With BEEF-vdW, we obtain for ScAlN2 in R3m (+3% biaxial strain in the (0001) plane, other dimensions held) an E_strain of 24.12 meV atom⁻¹ and a mean in-plane stress (negative in compression) of 9.652 GPa. With PET-OMat-S (machine-learned potential), we obtain for VCr₃B₂ (vanadium chromium boride) in Fmm2 (under uniaxial strain of +0.8% in the [001] direction) (remark: without LO-TO splitting) a highest Γ-point phonon frequency of 639 cm-1. Calculations on CsSc₂F₇ (cesium scandium fluoride) in Cmmm with TASK yield a mh* (harmonic average over directions) of 2.814 m_e. Calculations on CsK₂Cu₃As₂ (cesium potassium copper arsenide) in R3̄m (at a pressure of 4 GPa) with PBEsol (remark: doubtful) yield a static dielectric constant ε0 of 12.8. Calculations on the Ta-Pt-Al compound TaPtAl in F4̄3m with HSE06 yield a computed band gap Eg of 0.90 eV. Calculations on Zn₂SnO₄ (zinc tin oxide) in Pbam with PBEsol yield a formation energy from the elements of -1.55 eV atom⁻¹. Calculations on HfPtZn2 in F-43m with r2SCAN yield a volume per atom of 15.9 Å³/atom. With HSE06, we obtain for ZnZr2Sn in I4/mmm a B0 of 107 GPa. With SevenNet-l3i5 (machine-learned potential), we obtain for alpha-VIr in Cmmm (remark: doubtful: it relaxed to a cell whose proportions differ from the given one's by over 8%; without LO-TO splitting) a highest Γ-point phonon frequency of 268 cm-1. Calculations on ZrSn3Te8 in P2/m with rVV10 yield a formation energy from the elements of -0.25 eV atom⁻¹. With PET-OMat-S (machine-learned potential), we obtain for CdHg₂ZnS₄ (cadmium mercury zinc sulfide) in R3m (remark: without LO-TO splitting) a highest Γ-point phonon frequency of 301 cm-1. Calculations on CdHgMn2Te4 in P3m1 with PET-OMat-S (machine-learned potential) (remark: not the ground state; without LO-TO splitting) yield a highest Γ-point phonon frequency of 177 cm-1. With HSE06, we obtain for IrPdO2 in R-3m a formation energy from the elements of -0.52 eV atom⁻¹. Calculations on the Hf-Nb-Mo compound Hf₂Nb₃Mo in Cmmm with HSE06 yield an electronic density of states near the Fermi level (within about 0.4 eV) of 0.824 states/eV per atom, a Γ-point frequency of the computational cell's topmost phonon branch of 226.7 cm-1 and an energy of mixing ΔE_mix (reference states: Hf₅Mo and Nb₅Mo, both in space group Cmmm) of 54.49 meV atom⁻¹. With PET-OMAD-S (machine-learned potential), we obtain for NbV₃C₄ (niobium vanadium carbide) in Pm3̄m a volume per atom of 9.4 Å³/atom. With PBEsol, we obtain for KTlPb₂Cl₆ (potassium thallium lead chloride) in R3 (ε_biax = +2% in the (101̄0) plane) a volume per atom of 33.1 Å³/atom.